DFT results

- homogeneous gas reaction TaF₅ + GeH₃ → TaF₄ + GeH₃F (abstraction route): ωB97X-D3(BJ) d(Ge–F) of the new bond in the second product 1.75 Å, Mayer bond order between the newly bonded Ge and F atoms in the second product 0.92, Hirshfeld (stockholder) charge on the second product's Ge atom 0.41 e